DFT results

We ran PW91 on the chromium bismuth molybdenum antimonide CrBiMoSb$_{3}$ (Pm, No. 6) (-1.2% uniaxial strain along [100]) (remark: doubtful) and found that its energy relative to the unstrained cell is 1.073 meV/atom and its uniaxial stress, positive in tension is -1.085 GPa.

We ran SevenNet-l3i5 (machine-learned potential) on the gallium aluminum nitride GaAl$_{2}$N$_{3}$ (Cm, No. 8) (-1.2% uniaxial strain along [100]) and found that its energy relative to the unstrained cell is 1.372 meV/atom and its uniaxial stress, positive in tension is -3.334 GPa.